DFT results

With DFT-PBEsol, we obtain for Al₂AsGaP₂ in P3m1 a softest optical mode frequency at q = 0 (negative if unstable) of 67.06 cm⁻¹, an average electronic part of the relative permittivity of 9.578, an orientation-averaged phonon thermal conductivity at 300 K of 38.88 W m⁻¹ K⁻¹, a κL perpendicular to c at 300 K of 43.79 W m⁻¹ K⁻¹, a lattice thermal conductivity κL along c at 300 K of 29.07 W m⁻¹ K⁻¹ and an orientation-averaged phonon thermal conductivity at 300 K for isotopically pure material of 39.43 W m⁻¹ K⁻¹.